First-principles data

(212)-oriented NbCr2O3 surface in P4/mmm; r2SCAN; γ_surf: 1.72 J/m2
HfZn4Lu2O4S5 in C222; HISS; calculated bandgap energy E_g from HISS: 4.18 eV; offset of the lowest direct gap above the band gap calculated with HISS: 0.00 eV
wurtzite AlAs in P63mc; an optimally tuned hybrid with spin-orbit coupling; calculated band-gap energy: 2.55 eV [measured: AlAs (zinc blende, F-43m): band gap = 2.2 eV (300 K)]
Be2ZnMgTe4 in I-4; HSE06; calculated band-gap energy: 2.89 eV
K6Ba6In5AlP12 in P21212; r2SCAN+rVV10; mass density: 3.72 g cm⁻³; energy above the convex hull of competing phases: 36 meV per atom; E_coh: 3.43 eV atom⁻¹
LaAu2Cd9 in I41/amd, slab: large; RPBE (remark: relaxed again to a volume 8% larger than its try's); RPBE ΔE_ads(*H): 0.08 eV; *CO adsorption energy ΔE from RPBE: -0.54 eV; RPBE-calculated ΔE_ads(H) − ΔE_ads(CO): 0.62 eV
Ti6MgC3O6 in P-31m, He_i defect; r2SCAN; single-atom helium binding energy in the host: -0.61 eV; relaxation volume of one He interstitial: 4.2 Å³; difference in total cell magnetic moment (with minus without one interstitial He atom): 0.00 Bohr magnetons
SnK4S4 in P-43n; r2SCAN+rVV10; mean atomic volume: 30.2 A^3/atom
Ir3RuNa4Ge4 in P-4m2; r2SCAN; mean atomic volume: 19.6 A^3/atom
Al3Y2La3O12 in Ia-3d; HSE06; mean atomic volume: 13.6 A^3/atom
ZrHf2ScC2N2 in R3m; r2SCAN; mean atomic volume: 12.1 A^3/atom
LiNi2H3 in I4/mmm; r2SCAN; mass density: 5.63 g cm⁻³; energy above the convex hull of competing phases: 97 meV per atom; E_coh: 3.12 eV atom⁻¹; DOS(E_F): 0.33 per eV per atom